Calculated properties

V_O + H near the interface of a-HfO₂ on a-SiO₂, at a depth of 5.5 Å in amorphous HfO₂ from interface 1; HISS (remark: one site in one model; the passivant doesn't stay bonded at the defect; the same calculation in HSE06 missed its lab check); transition level above valence band of amorphous HfO2 (+3/+1) 3.45 eV